DFT results

gas-phase reaction SiH3CH3 → CH3 + SiH3
functional: a collision-limit estimate on PBE0-D3(BJ) with Lindemann falloff
remark: not checked against measurements
log10 of an upper bound on the rate constant in s⁻¹ at 300 °C, in 100 Pa of N2: -15.0

non-crystalline Al2O3 with 7.2 surface OH groups per square nanometer, bis(ethylcyclopentadienyl)ruthenium adsorbed on a full inhibitor layer of bis(dimethylamino)dimethylsilane (bound by SiMe2(NMe2)2 + H* → SiC4H12N* + C2H7N; 1.8 per nm²), less one molecule per cell,, surface cell area 1.11 nm²
functional: optB88-vdW//r2SCAN+rVV10
remark: not checked against measurements; one patch of a glass that a learned potential made; the slab has a lower form
E_ads of the molecule (negative = bound): -1.44 eV

InGaZnO4 (No. 10), complex of a tungsten-for-indium substitution and an oxygen interstitial, Ga and Zn ordered in rows, charge +3, C1 symmetry, atom: the defect's O, with 1 O and 1 W as neighbours
functional: DFT (r2SCAN)
remark: further local modes may be missing
Einstein frequency along the stiffest axis (all other atoms fixed): 772 cm^-1
Einstein wavenumber along the intermediate principal axis (all other atoms fixed): 546 cm^-1
lowest vibrational wavenumber from the single-atom partial Hessian (all other atoms frozen): 217 cm^-1

ScPt2Sn (No. 225), r2SCAN-relaxed structure
functional: LAK + Boltzmann transport with a constant mean free path
remark: the same calculation in r2SCAN missed its lab check; the lattice has imaginary phonons at 295 K in one or more functionals
Hall carrier concentration nH at 295 K (from the magnitude of the mean RH): 31.1 ×10²² cm⁻³
Hall mobility per nm of mean free path at 295 K: 0.197 cm²/(V s)

amorphous In-Ga-Zn oxide (In:Ga:Zn = 1:3:6), O atom (neighbours Ga at 1.93 Å (which has 4 O), Zn at 1.96 Å (3 O), Zn at 1.97 Å (4 O), In at 2.25 Å (6 O); 2.26 Å from the defect) at an O vacancy (charge 0; the missing O was bonded to 2 In, 1 Ga and 1 Zn; nearest metals Zn at 1.8 Å, In at 1.8 Å, Ga at 2.3 Å, In at 2.6 Å and Zn at 3.3 Å), 1 eV broadening, energy scale calibrated to ZnO's measured peak
functional: r2SCAN with half a core hole
remark: not checked against measurements; a learned potential made the glass; it may ionize in a larger cell
oxygen K-edge photoabsorption cross section at peak 1 of 4: 0.96 Mb
O K-edge absorption cross section at the 2nd of 4 peaks: 1.15 Mb
peak absorption cross section σ_peak at the oxygen K edge (3rd peak out of 4): 0.70 Mb
O K-edge absorption cross section at the 4th of 4 peaks: 0.43 Mb

fragmentation of gaseous ZnCl2⁺ to ZnCl⁺ and a neutral Cl atom
functional: ωB97M-V//ωB97X-D3(BJ)
remark: not checked against measurements
fragmentation energy at 0 K: 1.54 eV

amorphous indium gallium zinc oxide with an atomic ratio of In:Ga:Zn = 4:2:3, O atom (bonded to 1 In and 2 Ga; 3.90 Å from the defect) at interstitial H (charge +1; as a hydroxyl; nearest metals In at 2.6 Å, In at 2.6 Å, In at 2.7 Å, Ga at 2.8 Å and In at 3.0 Å)
functional: DFT (r2SCAN)
remark: not checked against measurements; a learned potential made the glass; without the cell's charged background, about 0.2 eV higher per unit of positive charge; with the core hole its sign may differ
initial-state oxygen 1s core-electron binding energy minus its mean value in the film without defects: 0.01 eV
O 1s binding energy shift without final-state effects, relative to the same atom in the absence of the defect: 0.11 eV

elementary step MoHO2I* + H* → MoO2I* + H2* on Mo(110)
functional: harmonic transition-state theory on rev-vdW-DF2
remark: this method missed its lab check on barriers; a bond is so stretched that an adsorbate may be little more than its pieces; only an estimate, as no saddle converged
log10 of the site-normalized backward rate constant in s⁻¹ at unit coverages, 300 °C: 9.4

gaseous CH2CH2P(O)(OH)2
functional: ωB97M-V//ωB97X-D3(BJ)
remark: not checked against measurements
EA_ad (rearranged anion structure): 3.43 eV

CF4 on the Ru(0001) surface covered by one monolayer of H occupying fcc threefold hollows, molecular adsorption, coverage 0.99 nm⁻²
functional: rev-vdW-DF2
remark: not checked against measurements
adsorption energy (negative if bound): -0.16 eV

low quartz (SiO2), aluminum-for-silicon substitution, charge 0, spin 1/2, about C1 symmetry, nucleus: Si with 4 O at 1.59 to 1.67 Å, 1.67 Å from the atom with the most spin
functional: r2SCAN on HSE06 geometries
remark: HSE06, which gave the structure, may spread the hole too far; the isotropic part lacks core polarization
A_iso(²⁹Si): 26.6 MHz
²⁹Si anisotropic hyperfine parameter b (with A∥ = a + 2b): -0.53 MHz

reaction Sc(Me-amd)* + H* → Sc* + HMe-amd* on Sc/Si-terminated ScSi(010) (axes c < a < b), HMe-amd: N,N'-dimethylacetamidine, Me-amd: N,N'-dimethylacetamidinate
functional: harmonic transition-state theory on RPBE//rev-vdW-DF2
remark: the program warned about an electronic state
log₁₀(k1/s⁻¹), forward step, per site with θ = 1 for each adsorbed reactant, T = 200 °C: -14.0
log₁₀(k1/s⁻¹), forward step, per site with θ = 1 for each adsorbed reactant, T = 300 °C: -9.1
log₁₀(k1/s⁻¹), forward step, per site with θ = 1 for each adsorbed reactant, T = 400 °C: -5.6
log10 of the site-normalized backward rate constant in s⁻¹ at unit coverages, 300 °C: 10.0

adsorbed InCl3 on amorphous HfO2 at an OH coverage of 6.7 groups per nm², molecular adsorption, coverage 0.84 nm⁻²
functional: rev-vdW-DF2//r2SCAN+rVV10
remark: not checked against measurements; one small patch, and a learned potential made the glass; counts from the monomer, though the vapour can be largely dimers
adsorption energy (negative if bound): -1.95 eV

the gas-phase reaction IrF4 → IrF3 + F
functional: a collision-limit estimate on PBE0-D3(BJ) with Lindemann falloff
remark: not checked against measurements
log10 of an upper bound on the rate constant in s⁻¹ at 300 °C, in 100 Pa of N2: -18.7

polar orthorhombic (Pca21) ZrO2 with Ce on 12.5% of the cation sites, (001) thin film under 0% epitaxial strain, equal biaxial, one Zr28Ce4O64 SQS supercell, single-domain, Cartesian 1 along the longest lattice vector of the polar cell, 3 along +P with fluorite as the zero of polarization
functional: DFT (PBEsol)
remark: not checked against measurements
effective thin-film piezoelectric coefficient d33,f (substrate-clamped, along the surface normal): -4.63 pm/V

c-In2O3, copper-for-indium substitution, In site with 6 O ligands, mean bond length 2.18 Å, net spin moment 2 μB when the charge is 0 and 1 μB when it is -1, metastable geometry at charge -1
functional: hybrid DFT (HSE06)
remark: the host also self-traps holes; such values missed their lab check
emission FWHM at 0 K for hole capture in charge state -1: 0.43 eV